Computed values

PBEsol on r²SCAN geometries predicts that rhodium on the copper sublattice at the γus configuration for (110) slip by 1/2[1-10] in Cu (space group Fm-3m) (remark: not checked against measurements) has a segregation energy at the site closest to the fault plane (negative = bound) of 0.212 eV and an E_seg at the most stable site near the fault, negative for binding of 0.006 eV.
PBEsol on r²SCAN geometries gives Pd substituting for Nb at the (112) coherent twin boundary in Nb (space group Im-3m) (after sliding sideways from the ideal structure) (remark: not checked against measurements) a segregation energy at the site closest to the fault plane (negative = bound) of 0.001 eV.
RPBE on rescaled rev-vdW-DF2 geometries predicts that Zn in place of one Co atom 0.9 Å below the Co/Si-terminated CoSi(100) surface (Zn relaxes off the site) (remark: the same calculation in rev-vdW-DF2 missed its lab check on pure metals) has an impurity segregation energy, E(this site) − E(same site type 4.3 Å deep) of -1.11 eV.
PBEsol on rescaled r²SCAN geometries (VASP) gives Ti substituting for Ga at the (111) coherent twin boundary in GaP (space group F-43m) (a rotation twin, charge +1) (remark: not checked against measurements; uncertain by about 0.005 eV from the potential step across the fault) a dopant segregation energy at the site closest to the fault plane, taken from the side of the polar fault with the lower dopant energy, negative values meaning segregation is favored of -0.054 eV.
HSE06 on r²SCAN geometries predicts that the Li interstitial at a 1SSF(3,1) on (0001) in SiC (space group P6_3mc) (4H polytype, Zhdanov numbers counted towards the Si face, charge +1) (remark: not checked against measurements) has an energy of segregation from the guest's lower-energy side of the polar fault to its preferred site within or next to the fault (negative when bound) of 0.010 eV.
r²SCAN gives germanium on a ruthenium site at an I2-type (0001) stacking fault in Ru (space group P6_3/mmc) (remark: not checked against measurements; the reference site may not be converged) a segregation energy at the site closest to the fault plane (negative = bound) of -0.519 eV.
PBEsol on r²SCAN geometries predicts that C on In's site at the antiphase boundary on (110) in InP (space group F-43m) (after sliding sideways from the ideal structure, charge +1) (remark: not checked against measurements; the reference site may not be converged) has a segregation energy at the site closest to the fault plane (negative = bound) of -0.755 eV.
r²SCAN (VASP) predicts that a substitutional tellurium atom occupying the germanium site at the (0001) stacking fault of type I3 (T2) in Ge (space group P6_3/mmc) (charge 0) (remark: not checked against measurements; the charge may not stay on the guest; a lower structure may be missing) has a segregation energy at the site closest to the fault plane (negative = bound) of 0.121 eV, an E_seg at the most stable site near the fault, negative for binding of 0.038 eV and a Δγ per 1% of sites (dilute random solution estimate) of 6.2 mJ/m².
PBEsol on rescaled r²SCAN geometries (VASP) predicts that antimony replacing aluminum at the intrinsic stacking fault on the (111) plane in AlP (space group F-43m) (charge 0) (remark: not checked against measurements) has a segregation energy at the site closest to the fault plane (negative = bound) of -0.221 eV.
r²SCAN predicts that Pd on Rh's site at the coherent twin boundary on (111) in Rh (space group Fm-3m) (remark: not checked against measurements) has a segregation energy at the site closest to the fault plane (negative = bound) of -0.020 eV.
r²SCAN (VASP) predicts that Hf substituting for Al at the (111) coherent twin boundary in Al (space group Fm-3m) (remark: not checked against measurements; the reference site may not be converged) has a segregation energy at the site closest to the fault plane (negative = bound) of -0.039 eV.
RPBE on rescaled rev-vdW-DF2 geometries predicts that substitutional Ti on one Si site 1.5 Å below the Si-terminated IrSi(011) surface (axes b < a < c) (remark: the same calculation in rev-vdW-DF2 missed its lab check on pure metals; a whole plane shifted sideways, so it may depend on the slab's size; reference state: a whole plane shifted sideways, so it may depend on the slab's size) has an impurity segregation energy, E(this site) − E(same site type 4.5 Å deep) of 0.10 eV.
rev-vdW-DF2 predicts that indium substituting for a single rhodium atom 0.8 Å beneath the silicon-terminated (011) surface of RhSi in the MnP structure (axes b < a < c, In relaxes off the site) (remark: this method missed its lab check on pure metals; reference state: a whole plane shifted sideways, so it may depend on the slab's size) has an impurity segregation energy, E(this site) − E(same site type 3.3 Å deep) of -1.24 eV.
r²SCAN gives As substituting for Si at the (110) stacking fault in MoSi2 (space group I4/mmm) (with a shift of 1/4[1-11]) (remark: not checked against measurements) a segregation energy at the site closest to the fault plane (negative = bound) of 0.256 eV and an E_seg at the most stable site near the fault, negative for binding of 0.046 eV.
PBEsol on r²SCAN geometries predicts that a vacant tungsten site at a stacking fault lying in the (110) plane of WSi2 (space group I4/mmm) (with a shift of 1/4[1-11]) (remark: not checked against measurements) has a segregation energy at the site closest to the fault plane (negative = bound) of 0.127 eV and an E_seg at the most stable site near the fault, negative for binding of -0.384 eV.
RPBE on r²SCAN geometries gives copper on the gold sublattice at the γus configuration for (111) slip by 1/6[11-2] in Au (space group Fm-3m) (remark: not checked against measurements) a segregation energy at the site closest to the fault plane (negative = bound) of 0.043 eV and an E_seg at the most stable site near the fault, negative for binding of 0.000 eV.
rev-vdW-DF2 gives O in place of one Si atom in the top plane of the Si-terminated CoSi2(111) surface (O relaxes off the site) (remark: this method missed its lab check on pure metals; the thin clean slab is slightly more stable with its upper planes slid; reference state: in this small cell a structure with slid planes lies lower) an impurity segregation energy, E(this site) − E(same site type 6.1 Å deep) of -1.28 eV.
BEEF-vdW on rescaled rev-vdW-DF2 geometries gives one platinum atom incorporated on the nickel sublattice of NiAl at 1.4 Å below the aluminum-terminated (100) face (remark: the same calculation in rev-vdW-DF2 missed its lab check on pure metals) an impurity segregation energy, E(this site) − E(same site type 4.3 Å deep) of -0.14 eV.
r²SCAN (VASP) gives arsenic replacing silicon at the intrinsic stacking fault on the (111) plane in Si (space group Fd-3m) (charge +1) (remark: not checked against measurements; may be wrong, to judge by measurements) a segregation energy at the site closest to the fault plane (negative = bound) of -0.001 eV and an E_seg at the most stable site near the fault, negative for binding of -0.007 eV.
HSE06 on r²SCAN geometries predicts that substitutional Zn solute on the Ga site at the (0001) growth fault (I1) in GaN (space group P6_3mc) (charge -1) (remark: not checked against measurements) has a dopant segregation energy at the site closest to the fault plane, taken from the side of the polar fault with the lower dopant energy, negative values meaning segregation is favored of 0.075 eV and a minimum segregation energy over sites near the planar fault, for the side of the polar fault on which the defect has the lower energy, negative if bound to the fault of -0.004 eV.
RPBE on r²SCAN geometries gives Hf on Sc's site at the antiphase boundary on (111) in Al3Sc (space group Pm-3m) (with a shift of 1/2[1-10]) (remark: not checked against measurements) a segregation energy at the site closest to the fault plane (negative = bound) of -0.147 eV.
RPBE on rescaled rev-vdW-DF2 geometries predicts that one Hf atom in Ti(0001) (substitutional site, top surface layer) (remark: the same calculation in rev-vdW-DF2 missed its lab check on pure metals; magnetic, but relaxed without spin; reference state: magnetic, but relaxed without spin) has an impurity segregation energy, E(this site) − E(same site type 4.5 Å deep) of -0.11 eV.
PBEsol on r²SCAN geometries gives V substituting for Ti at the (001) stacking fault in TiSi2 (space group Fddd) (with a shift of 1/4[110], axes b < a < c) (remark: not checked against measurements) a segregation energy at the site closest to the fault plane (negative = bound) of -0.014 eV and an E_seg at the most stable site near the fault, negative for binding of -0.023 eV.
r²SCAN gives H interstitial at the (111) CTB in GaSb (space group F-43m) (a rotation twin, charge +1) (remark: not checked against measurements) a minimum segregation energy over sites in the planar fault, for the side of the polar fault on which the defect has the lower energy, negative if bound to the fault of -0.060 eV.
HSE06 on r²SCAN geometries gives bismuth on a nitrogen site at an I2-type (0001) stacking fault in AlN (space group P6_3mc) (charge 0) (remark: not checked against measurements) a segregation energy at the site closest to the fault plane (negative = bound) of -0.452 eV.
HSE06 on r²SCAN geometries (VASP) predicts that tellurium replacing arsenic at the intrinsic stacking fault on the (111) plane in GaAs (space group F-43m) (charge +1) (remark: not checked against measurements; uncertain by about 0.005 eV from the potential step across the fault) has a dopant segregation energy at the site closest to the fault plane, taken from the side of the polar fault with the lower dopant energy, negative values meaning segregation is favored of -0.038 eV.
BEEF-vdW on rescaled rev-vdW-DF2 geometries gives Ti in place of one Si atom 2.1 Å below the Sc-terminated ScSi(010) surface (axes c < a < b, Ti relaxes off the site) (remark: the same calculation in rev-vdW-DF2 missed its lab check on pure metals; a host atom moved far off its site; reference state: run without spin, though it may be magnetic) an impurity segregation energy, E(this site) − E(same site type 5.4 Å deep) of -0.20 eV.
PBEsol on r²SCAN geometries predicts that Na_i at the I2 fault lying in the (0001) plane in InN (space group P6_3mc) (charge +1) (remark: not checked against measurements) has a minimum segregation energy over sites in the planar fault, for the side of the polar fault on which the defect has the lower energy, negative if bound to the fault of 0.286 eV and a minimum segregation energy over sites near the planar fault, for the side of the polar fault on which the defect has the lower energy, negative if bound to the fault of 0.002 eV.
rev-vdW-DF2 gives one bromine atom incorporated on the zirconium sublattice of ZrSi2 at 4.3 Å below the silicon-terminated (021) face (axes c < a < b, Br relaxes off the site) (remark: this method missed its lab check on pure metals; metastable, as a structure with a displaced host atom lies lower; reference state: a host atom moved far off its site) an impurity segregation energy, E(this site) − E(same site type 4.6 Å deep) of 0.77 eV.
HSE06 on r²SCAN geometries gives Ge on N's site at the intrinsic stacking fault on (111) in BN (space group F-43m) (charge -1) (remark: not checked against measurements) a dopant segregation energy at the site closest to the fault plane, taken from the side of the polar fault with the lower dopant energy, negative values meaning segregation is favored of -0.237 eV.
HSE06 on r²SCAN geometries gives magnesium on a cadmium site at an I2-type (0001) stacking fault in CdS (space group P6_3mc) (charge 0) (remark: not checked against measurements) a segregation energy at the site closest to the fault plane (negative = bound) of 0.009 eV and an E_seg at the most stable site near the fault, negative for binding of 0.002 eV.
r²SCAN gives Ni substituting for Ru at the (112) antiphase boundary in RuAl (space group Pm-3m) (with a shift of 1/2[11-1], after sliding sideways from the ideal structure) (remark: not checked against measurements) a segregation energy at the site closest to the fault plane (negative = bound) of 0.300 eV and an E_seg at the most stable site near the fault, negative for binding of 0.289 eV.